First-principles data

Compound; Symmetry; Case; Method; Remark; Ionization potential [eV]
NaAuO2; Cmcm; (100) surface, 5.4 Å film; DFT-LDA; -; 4.7
LiSnBr₃; No. 36; atomically thin sheet, 1 layer; DFT-LDA; -; 6.6
Na2AgCl3; Immm; (100) surface, 7.9 Å film; PBEsol+D3(BJ); -; 5.3
RbAgF2; R-3m; (10-10) surface, 3.5 Å film; HSE03; -; 5.6
ScSe₂; -; (001)-oriented film, about 10 Å thick, with S for the outermost Se; GGA-PBEsol; -; 5.5
HgGeSe(010) surface; No. 11; 7.9 Å film; DFT-LDA; -; 4.8
Hf₃S₃Se₂Te; -; neutral antisite sulfur on the selenium sublattice in a sheet, 36-atom cell; SCAN+rVV10; -; 5.8
Cd₂HgZn₂Se₅(112̄0) surface; No. 160; 6.3 Å film; r2SCAN+D4; -; 5.8
ScBr₃; -; atomically thin sheet; HSE06 hybrid DFT; -; 8.1
ordered InP₀.₂₅As₀.₇₅(100) surface; No. 31; 4.3 Å film; r2SCAN meta-GGA; -; 5.4
ZrSSe; No. 10; atomically thin sheet, 2 layers; r2SCAN+rVV10; -; 6.2
GaAl₃P₃As(112̄0) surface; No. 156; 7.8 Å film; HSE06 hybrid DFT; -; 6.2
ordered Cd₀.₅Zn₀.₅S(100) surface; No. 115; 5.9 Å film; DFT-LDA; -; 5.9
PbO; No. 186; atomically thin sheet, 4 layers; HISS; doubtful; 4.9
MgZn₂N₂(112̄0) surface; No. 164; 6.6 Å film; HISS; -; 5.3
ordered InP₀.₅Sb₀.₅(010) surface; No. 46; 11.0 Å film; GGA-PBEsol; -; 4.6
Al₃BP₃As(100) surface; No. 25; 9.2 Å film; HSE06 hybrid DFT; -; 5.6
Ca₂NiWO₆(010) surface; No. 14; 8.3 Å film; r2SCAN+rVV10; -; 5.4
ordered InP₀.₂As₀.₈(010) surface; No. 44; 10.7 Å film; HSE06 hybrid DFT; -; 5.3
ThP₂S₆(101) surface; No. 84; 11.3 Å film; TM; -; 6.4
Ag₂SbS₃(100) surface; No. 44; 9.2 Å film; GGA-PBEsol; -; 5.5
ordered SnSe₀.₂₅Te₀.₇₅(110) surface; No. 13; 11.1 Å film; HSE06 hybrid DFT; -; 4.3
MgAcReO₆(112̄0) surface; No. 149; 7.9 Å film; GGA-PBEsol; -; 6.4
Cs₂AgCuO₄(010) surface; No. 38; 7.8 Å film; r2SCAN meta-GGA; -; 3.9